Sc<sub>3</sub>Pd<sub>12</sub>Sb in P4/mmm, neutral point defect V<sub>Pd</sub> (site 2 of 5), 32-atom cell; r2SCAN+D3(BJ)-ATM+SOC; density of states within about 0.4 eV of the Fermi level 0.442 states/eV per atom
Y<sub>3</sub>Sb<sub>2</sub>S in P-3m1, point defect Ge<sub>Sb</sub>, 1 in 8; AM05; density of states within about 0.4 eV of the Fermi level 0.278 states/eV per atom
ordered Sn<sub>0.2</sub>Ge<sub>0.6</sub>Si<sub>0.2</sub> in R3m, point defect Ga<sub>Sn</sub> (site 1 of 2), 1 in 6; PBEsol (remark: doubtful: it relaxed to a cell whose proportions differ from the given one's by over 8%); density of states within about 0.4 eV of the Fermi level 0.104 states/eV per atom
TiNbCo<sub>6</sub> in Fm-3m; LDA; density of states within about 0.4 eV of the Fermi level 1.321 states/eV per atom
Al6CoCu2Ir in P3m1, No. 156, point defect Cu_{Co}^{×}, supercell size: 40 atoms; HSE06; density of states within about 0.4 eV of the Fermi level 0.186 states/eV per atom
HfMoN in P4/nmm; optB88-vdW; density of states within about 0.4 eV of the Fermi level 0.401 states/eV per atom
Sc<sub>5</sub>Bi<sub>4</sub>Te in I4/m; HISS; density of states within about 0.4 eV of the Fermi level 0.253 states/eV per atom
RhCoNi<sub>4</sub>Al<sub>6</sub> in Pmm2, neutral point defect V<sub>Ni</sub> (site 4 of 4), 24-atom cell; r2SCAN+rVV10; density of states within about 0.4 eV of the Fermi level 0.386 states/eV per atom; spin polarisation near the Fermi level 2.07 %; largest spin moment on one atom 1.050 μB